Crystal; Case; Method; Remark; Result
Be-doped rock-salt MgO (8 Be replacing Mg in 16 formula units); most stable of the configurations tested, unstressed, P1 space group; r²SCAN+rVV10; "not checked against measurements; the rock-salt cell is probably only metastable; the rock-salt cell is far from its ideal form"; "fractional contribution of oxygen to the valence band edge 0.95; O-projected weight of the conduction band edge 0.56; Mg-projected weight of the conduction band edge 0.28; Be-projected weight of the conduction band edge 0.17"
rutile TiO₂; (111) film at 50% of the full misfit strain on RhO₂, space group C2/m; r²SCAN+rVV10; "not checked against measurements; its symmetry isn't settled"; "fractional contribution of oxygen to the valence band edge 0.98; Ti-projected weight of the conduction band edge 0.97"
Be-doped rock-salt MgO (2 Be replacing Mg in 16 formula units); one quasi-random cell, (001) film at 0% biaxial strain, space group Cm; r²SCAN+rVV10; not checked against measurements; "fractional contribution of oxygen to the valence band edge 0.97; O-projected weight of the conduction band edge 0.50; Mg-projected weight of the conduction band edge 0.39; Be-projected weight of the conduction band edge 0.11"
perovskite-type LaAlO₃; epitaxial (001) film at +2% misfit strain, orthorhombic Imma; r²SCAN+rVV10; not checked against measurements; "fractional contribution of oxygen to the valence band edge 0.96; La-projected weight of the conduction band edge 0.88; O-projected weight of the conduction band edge 0.12"
anatase TiO₂:Er,H (1 Er replacing Ti, 1 interstitial H, 8-formula-unit cell); space group Cm, lowest-energy configuration sampled, fully relaxed at zero pressure; r²SCAN+rVV10; "not checked against measurements; 4f levels left out"; "fractional contribution of oxygen to the valence band edge 0.96; Ti-projected weight of the conduction band edge 0.97"
perovskite TbScO3; stress-free, space group Pnma; r²SCAN+rVV10; "not checked against measurements; 4f levels left out"; "fractional contribution of oxygen to the valence band edge 0.95; Sc-projected weight of the conduction band edge 0.82; Tb-projected weight of the conduction band edge 0.10; O-projected weight of the conduction band edge 0.08"
perovskite SrTiO3 with 1 La for Sr and 1 Al for Ti in 4 formula units; lowest arrangement found, (111) film clamped to the lattice of SrRuO3, space group P1; r²SCAN+rVV10; "not checked against measurements; for one orientation of the dopants"; "fractional contribution of oxygen to the valence band edge 0.97; Ti-projected weight of the conduction band edge 0.95"
perovskite SrTiO3 with 1 La for Sr and 1 Na for Sr in 8 formula units; lowest arrangement found, stress-free, space group C2; r²SCAN+rVV10; not checked against measurements; "fractional contribution of oxygen to the valence band edge 0.97; Ti-projected weight of the conduction band edge 0.93"
SrTiO₃-based perovskite alloy with 1 Sc on the Ti sublattice and 1 F on the O sublattice per 4 formula units; most stable of the configurations tested, unstressed, P1 space group; r²SCAN+rVV10; not checked against measurements; "fractional contribution of oxygen to the valence band edge 0.97; Ti-projected weight of the conduction band edge 0.93"
TiO₂ (structure type: anatase); (112)-oriented film under -1% biaxial strain, space group C2/c; r²SCAN+rVV10; not checked against measurements; "fractional contribution of oxygen to the valence band edge 0.97; Ti-projected weight of the conduction band edge 0.98"
perovskite-type SrTiO₃; Cc-symmetry film with +1% equibiaxial strain in the (111) plane; r²SCAN+rVV10; not checked against measurements; "fractional contribution of oxygen to the valence band edge 0.98; Ti-projected weight of the conduction band edge 0.91; O-projected weight of the conduction band edge 0.05"
Ruddlesden-Popper Sr5Ti4O13; (001) film at +0.5% biaxial strain, space group Ccc2; r²SCAN+rVV10; "not checked against measurements; its symmetry isn't settled"; "fractional contribution of oxygen to the valence band edge 0.99; Ti-projected weight of the conduction band edge 0.95"
Ba-substituted perovskite SrTiO₃ (4 Ba on Sr sites per 8 formula units); one quasi-random cell, (111) film at +2% biaxial strain, space group Cc; r²SCAN+rVV10; "not checked against measurements; for one orientation of the dopants"; "fractional contribution of oxygen to the valence band edge 0.99; Ti-projected weight of the conduction band edge 0.88; O-projected weight of the conduction band edge 0.10"
perovskite SrTiO3 with 1 Ba for Sr in 4 formula units; (001) film at +3% biaxial strain, space group Pmm2; r²SCAN+rVV10; "not checked against measurements; for one orientation of the dopants; its symmetry isn't settled"; "fractional contribution of oxygen to the valence band edge 0.99; Ti-projected weight of the conduction band edge 0.91; O-projected weight of the conduction band edge 0.07"
anatase TiO₂:Y,H (2 Y replacing Ti, 2 interstitial H, 8-formula-unit cell); most stable of the configurations tested, unstressed, P1 space group; r²SCAN+rVV10; "not checked against measurements; the anatase cell is partly reconstructed"; "fractional contribution of oxygen to the valence band edge 0.96; Ti-projected weight of the conduction band edge 0.96"
perovskite-type BaZrO₃; (111)-oriented film under -2% biaxial strain, space group P1̄; r²SCAN+rVV10; "not checked against measurements; its symmetry isn't settled"; "fractional contribution of oxygen to the valence band edge 0.99; Zr-projected weight of the conduction band edge 0.87; Ba-projected weight of the conduction band edge 0.08; O-projected weight of the conduction band edge 0.05"
rutile TiO2 with 3 Ga for Ti and 1 interstitial Ga in 16 formula units; lowest arrangement found, stress-free, space group P1; r²SCAN+rVV10; "not checked against measurements; the rutile cell can't hold a distortion that may lower it"; "fractional contribution of oxygen to the valence band edge 0.98; Ti-projected weight of the conduction band edge 0.91; O-projected weight of the conduction band edge 0.06"
rutile-phase TiO₂ containing 2 Zn in place of Ti and 2 vacant O sites per 8 formula units; most stable of the configurations tested, unstressed, P1 space group; r²SCAN+rVV10; "not checked against measurements; the rutile cell is probably only metastable"; "fractional contribution of oxygen to the valence band edge 0.97; Ti-projected weight of the conduction band edge 0.94; O-projected weight of the conduction band edge 0.06"
rutile TiO₂/SnO₂ (101) superlattice; monoclinic Pc, 1:1 cation planes per period, zero-stress geometry; r²SCAN+rVV10; not checked against measurements; "fractional contribution of oxygen to the valence band edge 0.99; Ti-projected weight of the conduction band edge 0.85; Sn-projected weight of the conduction band edge 0.10; O-projected weight of the conduction band edge 0.05"
perovskite-type SrHfO₃; (110) film, +2% biaxial epitaxial strain, Pnma; r²SCAN+rVV10; not checked against measurements; "fractional contribution of oxygen to the valence band edge 0.94; Hf-projected weight of the conduction band edge 0.82; Sr-projected weight of the conduction band edge 0.14"
rutile TiO2; (001) film strained 25% of the way to the lattice of SnO2, space group I212121; r²SCAN+rVV10; "not checked against measurements; its symmetry isn't settled"; "fractional contribution of oxygen to the valence band edge 0.96; Ti-projected weight of the conduction band edge 0.96"
a (100) superlattice of rutile TiO2 and GeO2; 3 and 1 cation planes in turn, stress-free, space group P2/m; r²SCAN+rVV10; not checked against measurements; "fractional contribution of oxygen to the valence band edge 0.98; Ti-projected weight of the conduction band edge 0.86; Ge-projected weight of the conduction band edge 0.07; O-projected weight of the conduction band edge 0.07"
anatase-type TiO₂ doped with 1 Ti-site Al and 1 O-site Cl per 8 formula units; most stable of the configurations tested, unstressed, P1 space group; r²SCAN+rVV10; not checked against measurements; "fractional contribution of oxygen to the valence band edge 0.88; fractional contribution of chlorine to the valence band edge 0.08; Ti-projected weight of the conduction band edge 0.96"
Sn-substituted perovskite SrTiO₃ (5 Sn on Ti sites per 8 formula units); one quasirandom arrangement, vanishing stress tensor, sp. gr. P1; r²SCAN+rVV10; "not checked against measurements; its symmetry isn't settled"; "fractional contribution of oxygen to the valence band edge 0.97; Ti-projected weight of the conduction band edge 0.87; O-projected weight of the conduction band edge 0.10"